First-principles data

compound & system & method & remark & result \\
\hline
non-crystalline InGaZnO₄ & Ga atom (bonded to 4 O; 3.15 Å from the defect) at an O vacancy (charge 0; the missing O was bonded to 2 Ga and 1 Zn; nearest metals Ga at 2.3 Å, Zn at 2.7 Å, Ga at 3.1 Å, Ga at 3.2 Å and Zn at 3.5 Å) & HSE06 on r2SCAN geometries & such values missed their lab check; a learned potential made the glass; includes a lasting rearrangement of the glass; the sign means little, as η is near 1 & quadrupole coupling C_Q of ⁷¹Ga -12.8 MHz \\
amorphous InGaZnO_x (In/Ga/Zn molar ratio 4/1/1) & Ga atom (bonded to 4 O and 1 H; to 6 O without the defect; 1.74 Å from the defect) at an O vacancy holding one H (charge -1; as H on metal; the missing O was bonded to 2 In, 1 Ga and 1 Zn; nearest metals Zn at 1.8 Å, In at 1.8 Å, Zn at 2.5 Å, In at 2.7 Å and In at 3.5 Å) & HSE06 on r2SCAN geometries & such values missed their lab check; a learned potential made the glass; it may ionize in a larger cell; metals trap two of the electrons, and in HSE06 such forms are almost never as stable as charge +1 & quadrupole coupling C_Q of ⁷¹Ga -19.1 MHz \\
amorphous InGaZnO_x (In/Ga/Zn molar ratio 2/1/3) & Ga atom (bonded to 5 O at 1.88 to 2.07 Å), pristine, quenched model 2 & r2SCAN with semicore states & such values missed their lab check; a learned potential made the glass & quadrupole coupling C_Q of ⁷¹Ga 8.4 MHz \\
amorphous InGaZnO_x (In/Ga/Zn molar ratio 2/2/1) & Ga atom (bonded to 4 O at 1.86 to 1.92 Å), pristine, quenched model 1 & HSE06 on r2SCAN geometries & such values missed their lab check; a learned potential made the glass; the sign means little, as η is near 1 & quadrupole coupling C_Q of ⁷¹Ga -14.7 MHz \\
amorphous InGaZnO_x (In/Ga/Zn molar ratio 2/1/1) & Ga atom (bonded to 5 O; 3.77 Å from the defect) at an O vacancy holding one H (charge +1; as H on metal; the missing O was bonded to 3 In and 1 Zn; nearest metals In at 1.9 Å, In at 2.2 Å, In at 2.3 Å, Ga at 3.5 Å and Zn at 3.5 Å) & r²SCAN & such values missed their lab check; a learned potential made the glass; includes a lasting rearrangement of the glass & quadrupole coupling C_Q of ⁷¹Ga 18.3 MHz; field-gradient asymmetry η 0.13 \\
amorphous InGaZnO_x (In/Ga/Zn molar ratio 5/1/3) & Ga atom (neighbours O at 1.82, 1.83 and 1.89 Å; H at 1.72 Å; nearest metal Ga at 3.03 Å; 1.72 Å from the defect) at an O vacancy holding one H (charge +1; as H on metal; the missing O was bonded to 1 Ga and 2 Zn; nearest metals Ga at 1.9 Å, Zn at 2.0 Å, Zn at 2.3 Å, In at 3.0 Å and Ga at 3.4 Å) & LAK on r2SCAN geometries & such values missed their lab check; a learned potential made the glass & quadrupole coupling C_Q of ⁷¹Ga 20.7 MHz; field-gradient asymmetry η 0.47 \\
amorphous Ga-Zn mixed oxide with a molar Ga-to-Zn ratio of 5:1 & Ga atom (bonded to 5 O at 1.90 to 2.00 Å), pristine, quenched model 1 & r²SCAN & such values missed their lab check; a learned potential made the glass; the sign means little, as η is near 1 & quadrupole coupling C_Q of ⁷¹Ga -15.6 MHz; field-gradient asymmetry η 0.97 \\
amorphous In-Ga-Zn oxide (In:Ga:Zn = 1:3:2) & Ga atom (bonded to 5 O; 3.11 Å from the defect) at an O vacancy holding one H (charge +1; as H on metal; the missing O was bonded to 3 Ga; nearest metals Ga at 1.7 Å, Ga at 1.9 Å, Ga at 2.0 Å, Zn at 3.5 Å and Zn at 3.5 Å) & HSE06 on r2SCAN geometries & such values missed their lab check; a learned potential made the glass & quadrupole coupling C_Q of ⁷¹Ga 32.4 MHz \\
non-crystalline Ga₂O₃ & Ga atom (bonded to 4 O; 3.00 Å from the defect) at an O vacancy (charge +2; the missing O was bonded to 3 Ga; nearest metals Ga at 1.9 Å, Ga at 2.1 Å, Ga at 2.3 Å, Ga at 3.0 Å and Ga at 3.1 Å) & HSE06 on r2SCAN geometries & such values missed their lab check; a learned potential made the glass; includes a lasting rearrangement of the glass & quadrupole coupling C_Q of ⁷¹Ga -21.0 MHz \\
amorphous InGaZnO_x (In/Ga/Zn molar ratio 3/1/2) & Ga atom (bonded to 4 O; 3.91 Å from the defect) at an O vacancy holding one H (charge +1; as H on metal; the missing O was bonded to 3 In; nearest metals In at 2.0 Å, In at 2.0 Å, In at 2.2 Å, Ga at 3.5 Å and Zn at 3.7 Å) & LAK on r2SCAN geometries & such values missed their lab check; a learned potential made the glass & quadrupole coupling C_Q of ⁷¹Ga -16.9 MHz \\
amorphous In-Ga oxide (In:Ga = 1:5) & Ga atom (with a share of the trapped electrons; neighbours O at 1.91, 1.92 and 1.93 Å; nearest metal Ga at 2.46 Å; 1.52 Å from the defect) at an O vacancy (charge 0; the missing O was bonded to 3 Ga; nearest metals Ga at 1.5 Å, Ga at 1.6 Å, Ga at 2.2 Å, Ga at 3.5 Å and Ga at 3.9 Å) & LAK on r2SCAN geometries & such values missed their lab check; a learned potential made the glass; the sign means little, as η is near 1 & quadrupole coupling C_Q of ⁷¹Ga -25.3 MHz; field-gradient asymmetry η 0.91 \\
amorphous InGaZnO_x (In/Ga/Zn molar ratio 1/1/2) & Ga atom (bonded to 4 O; 3.65 Å from the defect) at an O vacancy holding one H (charge -1; as H on metal; the missing O was bonded to 2 Ga and 1 Zn; nearest metals In at 1.8 Å, Zn at 2.1 Å, Ga at 2.7 Å, In at 3.0 Å and Ga at 3.1 Å) & LAK on r2SCAN geometries & such values missed their lab check; a learned potential made the glass; it may ionize in a larger cell; metals trap two of the electrons, and in HSE06 such forms are almost never as stable as charge +1 & quadrupole coupling C_Q of ⁷¹Ga -32.4 MHz \\
amorphous Ga-Zn oxide (Ga:Zn = 2:1) & Ga atom (bonded to 4 O at 1.81 to 1.93 Å), defect-free, quenched sample 2 & r²SCAN & such values missed their lab check; a learned potential made the glass & quadrupole coupling C_Q of ⁷¹Ga 22.2 MHz; field-gradient asymmetry η 0.27 \\
amorphous InGaZnO_x (In/Ga/Zn molar ratio 1/2/1) & Ga atom (bonded to 5 O; 3.82 Å from the defect) at interstitial H (charge +1; as a hydroxyl; nearest metals Ga at 2.4 Å, Ga at 2.4 Å, Ga at 2.7 Å, Ga at 2.8 Å and Ga at 3.2 Å) & r²SCAN & such values missed their lab check; a learned potential made the glass; includes a lasting rearrangement of the glass & quadrupole coupling C_Q of ⁷¹Ga 16.5 MHz; field-gradient asymmetry η 0.78 \\
amorphous InGaZnO_x (In/Ga/Zn molar ratio 1/4/1) & Ga atom (bonded to 4 O; 1.72 Å from the defect) at an O vacancy (charge +2; the missing O was bonded to 1 In and 2 Ga; nearest metals Ga at 1.7 Å, Ga at 2.1 Å, In at 2.8 Å, Zn at 3.0 Å and Ga at 3.4 Å) & HSE06 on r2SCAN geometries & such values missed their lab check; a learned potential made the glass & quadrupole coupling C_Q of ⁷¹Ga -16.2 MHz \\
amorphous InGaZnO_x (In/Ga/Zn molar ratio 2/3/1) & Ga atom (bonded to 4 O; 2.49 Å from the defect) at interstitial H (charge -1; as H on metal; nearest metals Ga at 1.6 Å, Zn at 1.7 Å, Ga at 2.5 Å, Ga at 3.0 Å and In at 3.0 Å) & HSE06 on r2SCAN geometries & such values missed their lab check; a learned potential made the glass; usually not the lowest form at this charge; includes a lasting rearrangement of the glass; the sign means little, as η is near 1 & quadrupole coupling C_Q of ⁷¹Ga -21.6 MHz \\